Computed values

Within mBEEF, the (100) surface of Y3Pd [Pnma] (7.0 Å film) is found to have an electron work function of 3.0 eV. Within rMS-RPBEl, the CaPd2PAs (1 0 0) surface [I4mm, #107] (6.3 Å thick) is found to have an electron work function of 3.8 eV. Within WC, the Ni7GaP2 (1 0 0) surface [I4/mmm, #139] (7.2 Å thick) is found to have an electron work function of 4.4 eV. the Ta2WMo8 (0 0 1) surface [C2/m, #12] (20.5 Å thick) was studied in SG4, where its electron work function equals 3.7 eV. A (10-10) thin film of Zr8NO2 (≈12-Å-thick layer with the outermost O substituted by C, indices in the ordered crystal's lattice basis) was studied in DFT (PBEsol), where its electron work function equals 3.6 eV. Within hybrid DFT (HSE06), the (100) surface of Ag7Cu2 [C2/m] (8.6 Å film) is found to have an electron work function of 4.0 eV. Within hybrid DFT (HSE06), the CaPtZnAl2 (1 0 0) surface [I4mm, #107] (6.2 Å thick) (remark: doubtful) is found to have an electron work function of 3.7 eV. Within hybrid DFT (HSE06), a (110) thin film of MgZrPd2 (thickness ≈ 9 Å, Sn substituted for the outermost Mg) is found to have an electron work function of 4.1 eV. An isolated sheet of Ni5AlSe2 [I4/mmm, #139] (2-layer stack) was studied in HSE06+D3(BJ), where its electron work function equals 5.0 eV. Within DFT (PBEsol), the (11-20) surface of CsNa5Bi2 [P3m1] (8.2 Å film) (remark: doubtful) is found to have an electron work function of 3.0 eV. the Mg2LaPt2 (1 0 0) surface [I4/mmm, #139] (6.1 Å thick) was studied in DFT (PBEsol), where its electron work function equals 3.6 eV. the Sc3GeTe2 (0 0 1) surface [Fddd, #70] (12.0 Å thick) was studied in DFT (PBEsol), where its electron work function equals 3.8 eV. the V2PtSi2 (1 0 0) surface [P4/mbm, #127] (6.2 Å thick) was studied in DFT (r2SCAN), where its electron work function equals 4.1 eV. The (100) surface of Hf2PdSi2 [C2/m] (8.9 Å film) was studied in DFT (r2SCAN), where its electron work function equals 4.1 eV. The neutral P vacancy in a sheet of silicon phosphide (SiP) (periodic cell with 64 atoms) was studied in DFT (LDA), where its electron work function equals 5.5 eV. Within DFT (r2SCAN), a (100) thin film of Rh3Pt7 (~14 Å slab cut parallel to {110} of the cubic parent structure, with Au occupying the outermost Pt sites) is found to have an electron work function of 4.9 eV.